compound, case, functional, remark, result
gaseous MoBr(CO)2, name: bromodicarbonylmolybdenum, ωB97X-D3(BJ), a ground state's spin is unsure, Hirshfeld partial charge on molybdenum 0.41 e; Hirshfeld partial charge on bromine -0.27 e; Hirshfeld group charge per coordinated carbonyl -0.07 e; integrated spin density on the Mo atom (Hirshfeld partitioning) 2.54; integrated spin density on the Br atom (Hirshfeld partitioning) 0.07; Hirshfeld spin population on each CO ligand 0.20
gaseous Mo(MeCp)⁻, "septet, anion of: (methylcyclopentadienyl)molybdenum", ωB97X-D3(BJ), -, Hirshfeld partial charge on molybdenum -0.41 e; Hirshfeld charge on the MeCp ligand -0.59 e; integrated spin density on the Mo atom (Hirshfeld partitioning) 5.54; Hirshfeld spin population on the MeCp ligand 0.46
gaseous MoH2Cl2, name: dichlorodihydridomolybdenum, ωB97X-D3(BJ), -, Hirshfeld partial charge on molybdenum 0.56 e; Hirshfeld partial charge on each hydrogen atom -0.11 e; Hirshfeld partial charge on each chlorine atom -0.17 e; integrated spin density on the Mo atom (Hirshfeld partitioning) 1.76; Hirshfeld spin population on each H atom 0.01; Hirshfeld spin population on each Cl atom 0.11
gaseous MoOF3⁺, "singlet, cation of: trifluorooxomolybdenum", ωB97X-D3(BJ), -, Hirshfeld partial charge on molybdenum 1.39 e; Hirshfeld partial charge on oxygen -0.12 e; Hirshfeld partial charge on each fluorine atom -0.09 e
gaseous MoCp2F2⁺, "doublet, cation of: bis(cyclopentadienyl)difluoromolybdenum", ωB97X-D3(BJ), -, Hirshfeld partial charge on molybdenum 0.75 e; least positive Hirshfeld charge on one cyclopentadienyl ligand 0.38 e; most positive Hirshfeld charge on one cyclopentadienyl ligand 0.39 e; Hirshfeld partial charge on each fluorine atom -0.26 e; integrated spin density on the Mo atom (Hirshfeld partitioning) 0.79; lowest Hirshfeld spin population on one cyclopentadienyl ligand 0.02
gaseous MoO(NMe2)⁻, "triplet, anion of: (dimethylamido)oxomolybdenum", ωB97X-D3(BJ), -, Hirshfeld partial charge on molybdenum -0.10 e; Hirshfeld partial charge on oxygen -0.51 e; Hirshfeld charge on the NMe2 ligand -0.39 e; integrated spin density on the Mo atom (Hirshfeld partitioning) 1.98; integrated spin density on the O atom (Hirshfeld partitioning) -0.01; spin population (Hirshfeld) on N(CH3)2 0.03
gaseous MoCp(CO)⁺, "triplet, cation of: carbonyl(cyclopentadienyl)molybdenum", ωB97X-D3(BJ), -, Hirshfeld partial charge on molybdenum 0.68 e; Hirshfeld charge on the Cp ligand 0.26 e; Hirshfeld partial charge on the carbonyl (CO) ligand 0.06 e; integrated spin density on the Mo atom (Hirshfeld partitioning) 1.74; Hirshfeld spin population on the Cp ligand 0.15; carbonyl ligand Hirshfeld spin population 0.12
gaseous Mo(CO)5(CNMe)⁺, "doublet, cation of: pentacarbonyl(methyl isocyanide)molybdenum", ωB97X-D3(BJ), -, Hirshfeld partial charge on molybdenum 0.31 e; least positive Hirshfeld partial charge among the CO ligands 0.07 e; highest sum of the C and O Hirshfeld charges within one carbonyl ligand 0.10 e; Hirshfeld charge on the methyl isocyanide ligand 0.29 e; integrated spin density on the Mo atom (Hirshfeld partitioning) 0.68; min. Hirshfeld spin on one CO ligand 0.04
gaseous MoO(NH2)2, name: diamidooxomolybdenum, ωB97X-D3(BJ), a ground state's spin is unsure, Hirshfeld partial charge on molybdenum 0.56 e; Hirshfeld partial charge on oxygen -0.36 e; sum of Hirshfeld atomic charges within each amido ligand -0.10 e
gaseous MoCl4(PMe3)2, name: tetrachlorobis(trimethylphosphine)molybdenum, ωB97X-D3(BJ), -, Hirshfeld partial charge on molybdenum 0.45 e; Hirshfeld partial charge on each chlorine atom -0.25 e; Hirshfeld charge on each trimethylphosphine ligand 0.28 e; integrated spin density on the Mo atom (Hirshfeld partitioning) 1.56; minimum Hirshfeld spin population on any Cl atom 0.08; maximum Hirshfeld spin population on a single Cl atom 0.09
gaseous Mo(dmae)⁻, "quintet, rearranged, anion of: (2-dimethylaminoethoxo)molybdenum", ωB97X-D3(BJ), a ground state's spin is unsure, Hirshfeld partial charge on molybdenum -0.51 e; integrated spin density on the Mo atom (Hirshfeld partitioning) 3.86
gaseous MoCl(CO)4⁻, "singlet, anion of: tetracarbonylchloromolybdenum", ωB97X-D3(BJ), -, Hirshfeld partial charge on molybdenum 0.23 e; Hirshfeld partial charge on chlorine -0.43 e; least positive Hirshfeld partial charge among the CO ligands -0.26 e; highest sum of the C and O Hirshfeld charges within one carbonyl ligand -0.14 e
gaseous MoF5⁺, "singlet, cation of: molybdenum pentafluoride", ωB97X-D3(BJ), -, Hirshfeld partial charge on molybdenum 1.39 e; Hirshfeld q_min(F) -0.10 e; highest Hirshfeld charge on any F atom -0.06 e
gaseous Mo(iPrCp)2H2, name: dihydridobis(isopropylcyclopentadienyl)molybdenum, ωB97X-D3(BJ), -, Hirshfeld partial charge on molybdenum 0.35 e; Hirshfeld charge on each isopropylcyclopentadienyl ligand -0.07 e; Hirshfeld charge of the least positive terminal H on the central Mo -0.11 e; highest net Hirshfeld charge among H atoms bonded only to the central Mo -0.09 e
gaseous MoCp(CO)(NO)⁺, "doublet, cation of: carbonyl(cyclopentadienyl)(nitrosyl)molybdenum", ωB97X-D3(BJ), -, Hirshfeld partial charge on molybdenum 0.62 e; Hirshfeld charge on the Cp ligand 0.29 e; Hirshfeld partial charge on the carbonyl (CO) ligand 0.14 e; Hirshfeld charge on the nitrosyl ligand -0.05 e; integrated spin density on the Mo atom (Hirshfeld partitioning) 1.12; Hirshfeld spin population on the Cp ligand 0.11
gaseous Mo(CO)5(PMe3)⁻, "doublet, anion of: pentacarbonyl(trimethylphosphine)molybdenum", ωB97X-D3(BJ), more diffuse functions might bind the anion more; the ion is at best metastable, Hirshfeld partial charge on molybdenum 0.15 e; least positive Hirshfeld partial charge among the CO ligands -0.26 e; highest sum of the C and O Hirshfeld charges within one carbonyl ligand -0.19 e; Hirshfeld charge on the trimethylphosphine ligand 0.08 e; integrated spin density on the Mo atom (Hirshfeld partitioning) -0.04; min. Hirshfeld spin on one CO ligand -0.01
gaseous MoMe(CO)2, name: dicarbonyl(methyl)molybdenum, ωB97X-D3(BJ), -, Hirshfeld partial charge on molybdenum 0.52 e; q_Hirshfeld(CH₃) -0.18 e; Hirshfeld group charge per coordinated carbonyl -0.17 e; integrated spin density on the Mo atom (Hirshfeld partitioning) 0.78; Hirshfeld spin population on CH₃ 0.04; Hirshfeld spin population on each CO ligand 0.09
gaseous Mo(tBu)Cl5, name: (tert-butyl)pentachloromolybdenum, ωB97X-D3(BJ), the neutral has a lower form, Hirshfeld partial charge on molybdenum 0.67 e; Hirshfeld (stockholder) charge of the tertiary butyl group 0.08 e; Hirshfeld q_min(Cl) -0.22 e; highest Hirshfeld charge on any Cl atom -0.12 e
gaseous MoMe(CO), name: carbonyl(methyl)molybdenum, ωB97X-D3(BJ), -, Hirshfeld partial charge on molybdenum 0.37 e; q_Hirshfeld(CH₃) -0.32 e; Hirshfeld partial charge on the carbonyl (CO) ligand -0.05 e; integrated spin density on the Mo atom (Hirshfeld partitioning) 4.43; Hirshfeld spin population on CH₃ 0.10; carbonyl ligand Hirshfeld spin population 0.46
gaseous Mo(MeCp)2, name: bis(methylcyclopentadienyl)molybdenum, ωB97X-D3(BJ), -, Hirshfeld partial charge on molybdenum 0.36 e; Hirshfeld charge on each methylcyclopentadienyl ligand -0.18 e; integrated spin density on the Mo atom (Hirshfeld partitioning) 1.65; Hirshfeld spin population on each methylcyclopentadienyl ligand 0.18
gaseous MoFCl5, name: pentachlorofluoromolybdenum, ωB97X-D3(BJ), -, Hirshfeld partial charge on molybdenum 0.79 e; Hirshfeld partial charge on fluorine -0.20 e; Hirshfeld q_min(Cl) -0.12 e; highest Hirshfeld charge on any Cl atom -0.11 e
gaseous MoCl2Br⁻, "quintet, anion of: bromodichloromolybdenum", ωB97X-D3(BJ), -, Hirshfeld partial charge on molybdenum 0.27 e; Hirshfeld q_min(Cl) -0.43 e; highest Hirshfeld charge on any Cl atom -0.40 e; Hirshfeld partial charge on bromine -0.44 e; integrated spin density on the Mo atom (Hirshfeld partitioning) 3.57; minimum Hirshfeld spin population on any Cl atom 0.14
gaseous MoCl4, name: molybdenum tetrachloride, ωB97X-D3(BJ), -, Hirshfeld partial charge on molybdenum 0.61 e; Hirshfeld partial charge on each chlorine atom -0.15 e; integrated spin density on the Mo atom (Hirshfeld partitioning) 1.53; Hirshfeld spin population on each Cl atom 0.12
gaseous MoCl4(NEtMe), name: tetrachloro(ethylmethylamido)molybdenum, ωB97X-D3(BJ), -, Hirshfeld partial charge on molybdenum 0.67 e; Hirshfeld q_min(Cl) -0.27 e; highest Hirshfeld charge on any Cl atom -0.17 e; Hirshfeld group charge of the methylethylamido (NMeEt) ligand 0.20 e; integrated spin density on the Mo atom (Hirshfeld partitioning) 0.83; minimum Hirshfeld spin population on any Cl atom 0.04